La5Nb2O12 (C2/m, no. 12) by r²SCAN and HSE06 => position of the strongest infrared absorption band 216 cm⁻¹, IR intensity of the most intense mode 3174 km/mol, infrared intensity sum 20378 km/mol, maximum polar LO phonon wavenumber 712 cm⁻¹
Ba6N2Te3 (R-3c, no. 167) by r²SCAN+rVV10 and r²SCAN => position of the strongest infrared absorption band 316 cm⁻¹, IR intensity of the most intense mode 3465 km/mol, infrared intensity sum 7853 km/mol, maximum polar LO phonon wavenumber 389 cm⁻¹
SrV3O7 (Pmmn, no. 59) by PBEsol+U => position of the strongest infrared absorption band 548 cm⁻¹, IR intensity of the most intense mode 2225 km/mol, infrared intensity sum 7091 km/mol, maximum polar LO phonon wavenumber 1048 cm⁻¹
rubidium cadmium trichloride (Pnma, no. 62) by r²SCAN+rVV10 and r²SCAN => position of the strongest infrared absorption band 163 cm⁻¹, IR intensity of the most intense mode 114 km/mol, infrared intensity sum 555 km/mol, maximum polar LO phonon wavenumber 258 cm⁻¹